1. CrTaSe4, 2D slab: r2SCAN work function 5.22 eV
2. Cu2Sb2Se5, 2D slab, in-plane ε_xx = ε_yy = +2%: vdW-DF-cx work function 5.12 eV